r2SCAN meta-GGA predicts that the (11-23) face of Re4W3Ta2Ti (R-3m, No. 166) has a work function of 4.4 eV.

r2SCAN meta-GGA predicts that the (10-10) face of Nb5Ge3B (P6_3/mcm, No. 193) has a work function of 4.6 eV.

DFT (PBEsol) gives the (100) surface of Mg2Zr3N5 (Immm) a work function of 2.6 eV.

r2SCAN meta-GGA gives the (111) face of Pt5TaSi (P4/mmm, No. 123) a work function of 5.0 eV.

r2SCAN meta-GGA gives the (31-1) face of Hf2Y2N3 (C2/m, No. 12) a work function of 3.0 eV.

r2SCAN meta-GGA predicts that the (10-10) surface of Ti3SiC2 (P63/mmc) has a work function of 4.0 eV. Experimentally, Ti3SiC2 (P63/mmc) has a work function of 5.07 eV.

DFT (PBEsol) predicts that the (10-11) face of ZnMo2N (P6_3/mmc, No. 194) has a work function of 4.6 eV.

r2SCAN meta-GGA gives the (301) face of Ir4Re (I4/m, No. 87) a work function of 5.0 eV.

r2SCAN meta-GGA gives the (210) face of ZnZrGe (Pnma, No. 62) a work function of 4.2 eV.

r2SCAN meta-GGA predicts that the (110) surface of Pt2Sb (Pnma) has a work function of 4.6 eV.

r2SCAN meta-GGA predicts that the (110) surface of FeIr2Be (Fm-3m) has a work function of 5.0 eV.

r2SCAN meta-GGA predicts that the (110) face of Ga2Zr (Cmmm, No. 65) has a work function of 4.5 eV.